Calculated properties

CrCo5Ga4 (P4/mmm), (110) surface, 8.0 Å film; HSE06 (remark: doubtful); workfunction: 4.34 eV
Ti₂In (Cmcm, #63); MS-PBEl; density of states N(E) averaged over approximately E_F ± 0.2 eV: 0.890 states/eV per atom